First-principles data

formula; space group; system; method; rise of the phonon-limited resistivity with temperature at 300 K in r2SCAN, with any correction for spin-orbit coupling [% per K]
HfTi2C3; Immm; -; Ziman's formula (on r²SCAN's electron-phonon coupling, with PBEsol's spin-orbit correction); 0.516
HfZr2N; Cmc21; -; Ziman's formula (on r²SCAN's electron-phonon coupling, with PBEsol's spin-orbit correction); 0.386
HfMoSi; Pnma; -; Ziman's formula (on r²SCAN's electron-phonon coupling, with PBEsol's spin-orbit correction); 0.380
Hf3ZnO; Cmcm; -; Ziman's formula (on r²SCAN's electron-phonon coupling, with PBEsol's spin-orbit correction); 0.360
AcIr2Al5; Immm; -; Ziman's formula (on r²SCAN's electron-phonon coupling, with PBEsol's spin-orbit correction); 0.363
TaBeB; P-6m2; -; Ziman's formula (on r²SCAN's electron-phonon coupling, with PBEsol's spin-orbit correction); 0.481
CuAu2AsTe4; I-42m; -; Ziman's formula (on r²SCAN's electron-phonon coupling, with PBEsol's spin-orbit correction); 0.340
ScW2; Fd-3m; spin-orbit: if heavy; Ziman's formula (on r²SCAN's electron-phonon coupling, with PBEsol's spin-orbit correction); 0.359